Calculated properties

| Formula | Method | Remark | Result |
|---|---|---|---|
| InₓGa₁₋ₓAs (x = 0.375)/InₓAl₁₋ₓP (x = 0.5) interface, (001) orientation, at the in-plane lattice constant of In₀.₃₇₅Ga₀.₆₂₅As | HSE06 + spin-orbit coupling | - | electron barrier from the first layer into the second 0.559 eV; hole barrier from the first layer into the second 0.625 eV; theoretical first layer's gap 0.743 eV; theoretical second layer's gap 1.93 eV |
| InₓGa₁₋ₓAs (x = 0.5625)/In₀.₄₃₇₅Al₀.₄₃₇₅Ga₀.₁₂₅As₀.₈₇₅P₀.₁₂₅ interface, (001) orientation, at the in-plane lattice constant of InP | HSE06 + spin-orbit coupling | - | electron barrier from the first layer into the second 0.507 eV; hole barrier from the first layer into the second 0.279 eV; theoretical first layer's gap 0.601 eV; theoretical second layer's gap 1.39 eV |
| In₀.₄₃₇₅Ga₀.₅₆₂₅As₀.₉₃₇₅Sb₀.₀₆₂₅/Al₀.₆₈₇₅Ga₀.₃₁₂₅As₀.₄₃₇₅Sb₀.₅₆₂₅ interface, (001) orientation, at the in-plane lattice constant of InP | HSE06 + spin-orbit coupling | - | electron barrier from the first layer into the second 1.03 eV; hole barrier from the first layer into the second -0.0844 eV; theoretical first layer's gap 0.539 eV; theoretical second layer's gap 1.48 eV |
| HgₓZn₁₋ₓSe (x = 0.5)/InₓAl₁₋ₓP (x = 0.4375) interface, (110) orientation, at the in-plane lattice constant of In₀.₂₅Ga₀.₇₅As | HSE06 + spin-orbit coupling | this method failed a lab check: barrier for electrons | electron barrier from the first layer into the second 1.03 eV |
| InₓGa₁₋ₓAs (x = 0.5625)/InAs₁₋ₓPₓ (x = 0.1875) interface, (001) orientation, at the in-plane lattice constant of InP | HSE06 + spin-orbit coupling | - | electron barrier from the first layer into the second -0.0554 eV; hole barrier from the first layer into the second -0.0349 eV; theoretical first layer's gap 0.601 eV; theoretical second layer's gap 0.511 eV |
| In0.25Ga0.75N/Al0.875Ga0.125N on GaN(0001) | HSE06 + spin-orbit coupling | - | electron barrier from the first layer into the second 1.76 eV; theoretical first layer's gap 2.30 eV; theoretical second layer's gap 4.80 eV |
| InAs/In₀.₀₆₂₅Al₀.₉₃₇₅As₀.₂₅Sb₀.₇₅ interface, (001) orientation, at the in-plane lattice constant of InP | HSE06 + spin-orbit coupling | - | electron barrier from the first layer into the second 1.08 eV; hole barrier from the first layer into the second -0.160 eV; theoretical first layer's gap 0.319 eV; theoretical second layer's gap 1.23 eV |
| LaScO₃/Sr₀.₅Pb₀.₅Sn₀.₅Ge₀.₅O₃ interface, (001) orientation, at the in-plane lattice constant of LaScO₃ | a dielectric-dependent hybrid + spin-orbit coupling | this method failed a lab check: barrier for electrons | electron barrier from the first layer into the second -3.38 eV |
| InₓGa₁₋ₓAs (x = 0.8125)/In₀.₂₅Al₀.₁₈₇₅Ga₀.₅₆₂₅Sb interface, (001) orientation, at the in-plane lattice constant of InAs | HSE06 + spin-orbit coupling | - | electron barrier from the first layer into the second 1.02 eV; hole barrier from the first layer into the second -0.582 eV; theoretical first layer's gap 0.262 eV; theoretical second layer's gap 0.699 eV |
| InₓGa₁₋ₓAs (x = 0.8125)/In₀.₅Al₀.₁₈₇₅Ga₀.₃₁₂₅As₀.₃₁₂₅P₀.₆₈₇₅ interface, (001) orientation, at the in-plane lattice constant of InP | HSE06 + spin-orbit coupling | - | electron barrier from the first layer into the second 0.621 eV; hole barrier from the first layer into the second 0.344 eV; theoretical first layer's gap 0.421 eV; theoretical second layer's gap 1.39 eV |
| GaP₁₋ₓSbₓ (x = 0.6875)/InₓAl₁₋ₓP (x = 0.0625) interface, (001) orientation, at the in-plane lattice constant of In₀.₀₈₁₅Ga₀.₉₁₈₅As | HSE06 + spin-orbit coupling | - | electron barrier from the first layer into the second -0.510 eV; hole barrier from the first layer into the second 1.54 eV; theoretical first layer's gap 0.816 eV; theoretical second layer's gap 1.85 eV |
| In₀.₇₅Ga₀.₂₅As₀.₅₆₂₅P₀.₄₃₇₅/InP interface, (001) orientation, at the in-plane lattice constant of InP | HSE06 + spin-orbit coupling | - | electron barrier from the first layer into the second 0.214 eV; hole barrier from the first layer into the second 0.277 eV; theoretical first layer's gap 0.894 eV; theoretical second layer's gap 1.38 eV |